Calculated properties

crystal & space group & system & functional & remark & result \\
\hline
LaMnSiB$_{3}$ & I4/mmm, #139 & - & r2SCAN & - & shear modulus G 99 GPa; E-modulus 233 GPa \\
RbEuS2 & R-3m & - & r2SCAN & - & volumetric mass density 4.30 g/cc; energy above the convex hull of competing phases 30 meV atom⁻¹; cohesive energy per atom 4.05 eV/atom \\
Ba$_{2}$SmOsO$_{6}$ & Fm$\bar{3}$m, #225 & - & r2SCAN & - & volume per atom 15.2 Å³/atom \\
Ti$_{9}$PbSi$_{2}$C$_{6}$ & R3m, #160 & - & r2SCAN & - & magnetic moment 0.00 μB/atom \\
LiV$_{6}$OF$_{23}$ & P1, #1 & - & r2SCAN+U+rVV10 & - & E$_{f}$ -2.96 eV/atom \\
Zr$_{3}$PtB$_{3}$ & Cm, #8 & no spin & r2SCAN & - & volume per atom 14.0 Å³/atom \\
LaBi$_{3}$O$_{6}$ & P6/m, #175 & - & r2SCAN+rVV10 & - & E$_{f}$ -1.93 eV/atom \\
Sr$_{3}$BiO$_{5}$ & P4/mmm, #123 & - & r2SCAN & the magnetic order is undecided & maximum atomic magnetic moment μ$_{max}$ 0.48 μB; μ_0M_s 0.00 T; energetic preference for ferromagnetism over the lowest-lying alternative ordering -1 meV per magnetic atom \\
Ge$_{2}$NbO$_{6}$ & C2/m, #12 & - & r2SCAN & - & calculated band gap E$_{g}$ 0.75 eV \\
CuHfO$_{3}$ & Pc, #7 & - & r2SCAN & - & maximum atomic magnetic moment μ$_{max}$ 0.57 μB; μ_0M_s 0.00 T; energetic preference for ferromagnetism over the lowest-lying alternative ordering -69 meV per magnetic atom \\
MgZrFe4 & F-43m & - & PBEsol & - & bulk modulus K 160 GPa \\
PdNbO4 & C2/c & - & r2SCAN & - & calculated band gap E$_{g}$ 0.00 eV \\
CaVSiO$_{5}$ & P2$_{1}$/c, #14 & - & HSE06 & - & calculated band gap E$_{g}$ 2.79 eV \\
Sr$_{3}$Tm$_{2}$Si$_{5}$ & P2$_{1}$/m, #11 & - & r2SCAN & - & E$_{f}$ -0.60 eV/atom \\
Fe$_{6}$IrPd$_{4}$Pt & P4/mmm, #123 & - & r2SCAN & - & E$_{f}$ -0.14 eV/atom \\
CaBi(PO$_{4}$)Cl$_{2}$ & P$\bar{1}$, #2 & - & HSE06 & - & calculated band gap E$_{g}$ 5.54 eV \\
CrNi$_{2}$Ga$_{2}$ & Pm, #6 & - & r2SCAN & - & E$_{f}$ -0.29 eV/atom \\
CdMn$_{2}$WO$_{6}$ & R3, #146 & - & r2SCAN+U+rVV10 & - & magnetic moment 0.00 μB/atom \\
BiCd$_{2}$Mn$_{2}$InTe$_{4}$ & Imm2, #44 & - & r2SCAN+rVV10 & - & shear modulus G 13 GPa; E-modulus 36 GPa \\
V$_{11}$MnGa$_{6}$N$_{6}$ & P31m, #157 & - & r2SCAN & - & magnetic moment 0.00 μB/atom \\
In3C2 & P2/m & - & r2SCAN & - & volume per atom 19.9 Å³/atom \\
Fe3TiN4 & I-42m & double counting: fixed, bands: pbesol, kelvin: 600 & PBEsol+DMFT at 600 K with a fixed double counting & - & magnetic-ion share of the DMFT DOS at the gap edge where that share is smaller (0 if gapless or if a wide band sets the gap) 0.00 % \\
Na$_{3}$AgSn$_{2}$(OH)$_{2}$F$_{10}$ & P1, #1 & - & r2SCAN & - & volume per atom 13.2 Å³/atom \\
CuBeO$_{2}$ & P4$_{2}$/mmc, #131 & - & r2SCAN+U & - & volume per atom 8.7 Å³/atom \\